We ran HISS on interstitial H near the interface of nitrided SiO2 on Si0.75Ge0.25(110) strained to Si (z = 0.5 Å into a-SiO₂ (z = 0 at interface 1), nearest bonded atoms 1 N at q = +1 and 1 Si at q = -1) (remark: one site in one model; one charge is only metastable; the same calculation in HSE06 missed its lab check) and found that its ε(+1/-1) − E_VBM, Si₀.₇₅Ge₀.₂₅ is 1.25 eV.